Calculated properties

formula; system; method; remark; result
gaseous OsH3; name: osmium trihydride; PBE0-D3(BJ)//ωB97X-D3(BJ); "not checked against measurements; a ground state's spin is unsure"; "adiabatic electron affinity 1.07 eV; anion VDE 1.81 eV"
gaseous TiCl2(NCO); name: dichloro(isocyanato)titanium; ωB97M-V//ωB97X-D3(BJ); not checked against measurements; adiabatic electron affinity 2.20 eV
gaseous OCH2CF3; name: 2,2,2-trifluoroethoxyl radical; CCSD(T)//ωB97X-D3(BJ); -; adiabatic electron affinity 2.53 eV
gaseous C4H3F4 (SMILES F[C]1CC(F)C1(F)F); -; ωB97M-V//ωB97X-D3(BJ); not checked against measurements; adiabatic electron affinity 1.52 eV
gaseous NbH; name: niobium monohydride; PBE0-D3(BJ)//ωB97X-D3(BJ); "not checked against measurements; a ground state's spin is unsure"; "adiabatic electron affinity 0.53 eV; anion VDE 0.53 eV"
gaseous CH2FO; name: fluoromethoxy radical; CCSD(T)//ωB97X-D3(BJ); -; adiabatic electron affinity 2.52 eV
gaseous Zr(OiPr)4; name: tetraisopropoxozirconium; B2GP-PLYP-D3(BJ)//ωB97X-D3(BJ); "not checked against measurements; the ion is at best metastable"; "adiabatic electron affinity -0.54 eV; anion VDE 1.01 eV"
gaseous RhF; name: rhodium monofluoride; ωB97M-V//ωB97X-D3(BJ); "not checked against measurements; a ground state's spin is unsure"; adiabatic electron affinity 1.08 eV